{"compound": "gas-phase ligand exchange between Rh(CH₂CHCH₂)₃ and AlH(CH₃)₂ to form RhH(CH₂CHCH₂)₂ and Al(CH₂CHCH₂)(CH₃)₂", "method": "r2SCAN-D4//ωB97X-D3(BJ)", "remark": "not checked against measurements", "enthalpy of reaction at 298 K [kJ/mol]": 2.1}
{"compound": "isolated neutral O–Ga atom pair", "system": "lowest electronic state found, relative to the separate atoms", "method": "scalar-relativistic ωB97M-V", "remark": "not checked against measurements", "V(r = 0.125 Å) [eV]": 11731.2, "V(r = 0.15 Å) [eV]": 8437.9, "V(r = 0.2 Å) [eV]": 4792.0, "V(r = 0.25 Å) [eV]": 3013.5, "V(r = 0.3 Å) [eV]": 2040.9, "V(r = 0.35 Å) [eV]": 1391.1}